* BaCa₂Si₆ [R3̄]: PBEsol formation enthalpy -0.40 eV per atom
* La₂MnSn [R3m]: PBEsol (remark: not the ground state) formation enthalpy -0.15 eV per atom
* CaMn₂As₂ [P2₁/m]: PET-OMat-S (machine-learned potential) formation enthalpy -0.51 eV per atom
* Ca₃GeO [Imma]: SevenNet-0 (machine-learned potential) formation enthalpy -1.60 eV per atom
* Ti₂S₃Te [P3m1]: r2SCAN+D3(BJ) formation enthalpy -1.40 eV per atom
* Co₂SbAsO₂ [P2₁]: r2SCAN formation enthalpy -0.59 eV per atom
* Mo₂Ni [I4/mcm]: PET-OMat-S (machine-learned potential) formation enthalpy 0.07 eV per atom
* Hg₄S₃Se [Pmn2₁]: r2SCAN formation enthalpy -0.23 eV per atom
* Ag₇TaO₆ [R3]: optB88-vdW formation enthalpy -0.87 eV per atom
* Co₄Ni [Immm]: r2SCAN formation enthalpy -0.01 eV per atom
* SnPbGe₂ [Pmc2₁]: PET-OMat-S (machine-learned potential) formation enthalpy 0.15 eV per atom
* BeZnSn₂As₄ [I4̄2m]: PET-OMAD-S (machine-learned potential) formation enthalpy -0.15 eV per atom